the reaction cyclo[CCH(O)CHCHCH]* → CCHCHCHCHO* on Rh(211); rev-vdW-DF2; stretched C–C distance of the dissociating bond in the transition state: 1.91 Å; TS imaginary mode frequency with a frozen slab (absolute value): 524 1/cm; net Bader charge on the adsorbate in the activated complex: -0.76 e; ZPE correction to Ea,fwd: -0.10 eV